Simulation summary

We ran AM05 on Ru substituting for Ir in SrIr2Ge2 [I4/mmm] (1 in 10) and found that its density of states within about 0.4 eV of the Fermi level is 0.299 states/eV per atom. We ran r²SCAN on a Si$_{P}$ center (site 7 of 7) in Ga$_{3}$In$_{4}$P$_{7}$ [R3m] (1 in 21) and found that its lattice constant a is 4.032 Å, its lattice constant c is 69.90 Å, its mean distance from the doped site to its 4 nearest neighbours is 2.534 Å and its change in volume per atom is 0.258 %. When Au$_{6}$CuPd [P4/mmm] is calculated with r²SCAN+rVV10, the density of states within about 0.4 eV of the Fermi level is 0.295 states/eV per atom. We ran Stillinger-Weber (force field) on ordered Cd$_{0.25}$Zn$_{0.75}$Se$_{0.75}$Te$_{0.25}$ [P3m1] (remark: without LO-TO splitting) and found that its top optical phonon is 323 cm⁻¹. When Cu2In2Sb [C2/m] is calculated with HSE06, the theoretical band gap is 0.00 eV. When Bi$_{2}$O$_{10}$Se$_{3}$ [C2/c] is calculated with HSE06 (remark: doubtful: it includes the strain energy of another functional's geometry), the energy of formation is -0.93 eV per atom. We ran HSE06 on Mn substituting for Si in Y5Si3 [P63/mcm] (1 in 12) (remark: doubtful: it includes the strain energy of another functional's geometry) and found that its substitution energy is 2.97 eV. When MnTa$_{3}$ [Pm-3n] is calculated with PBEsol+DMFT, the largest lasting moment of a d shell in the paramagnet is 0.849 μB and the largest instantaneous moment of a d shell is 2.261 μB. We ran r²SCAN on a neutral Sc-on-Al antisite in Sc2GaAlN4 [Pm] (32-atom cell, from the pure elements) and found that its defect formation energy is -0.42 eV. When C$_{16}$N$_{8}$H$_{48}$BrCl$_{3}$ [P1] is calculated with r²SCAN, the density is 1.347 g/cm³, the mean distance to the nearest neighbour is 1.134 Å, the lattice constant a is 5.882 Å, the lattice constant b is 9.258 Å, the lattice constant c is 12.39 Å and the mean distance from Br to its 3 nearest neighbours is 2.375 Å. In experiments on undoped B (phase not stated), the band gap is 1.5 eV (approximate). We ran HSE06 on a Mn$_{B}$ center (6-fold site) in α-rhombohedral B (1 in 48) and found that its theoretical widest gap near the Fermi level is 1.419 eV and its theoretical gap between filled and empty levels is 1.419 eV. When the (110) facet of LaPd$_{2}$Sc [P4/mmm] (9.5 Å film) is calculated with r²SCAN, the surface energy is 0.90 J/m². When a (001) slab of Cu$_{4}$NiPt$_{4}$ (about 7 Å thick (on the ordered crystal's own axes), with Ag for the outermost Cu) is calculated with WC, the theoretical band gap is 0.00 eV. We ran LDA on La substituting for Ta in C15 TaCo2 [Fd-3m] (1 in 8) (remark: doubtful: it includes the strain energy of another functional's geometry) and found that its substitution energy is 1.93 eV. We ran HSE06 on a Mn$_{Si}$ center in HfNi$_{2}$Si$_{2}$ [I4/mmm] (1 in 10) (remark: doubtful) and found that its substitution energy is 2.53 eV. When a Hf$_{Zr}$ center in CuGeZr [Pnma] (1 in 8) is calculated with LDA, the density of states within about 0.4 eV of the Fermi level is 0.444 states/eV per atom.